1. Hf₂TiSnTe₅S₃ in Pm: vdW-DF-cx (remark: doubtful: it includes the strain energy of another functional's geometry) Hf₂TiSnS₈–Hf₂TiSnTe₈ mixing energy (P2/m endmembers as reference) 32.44 meV atom⁻¹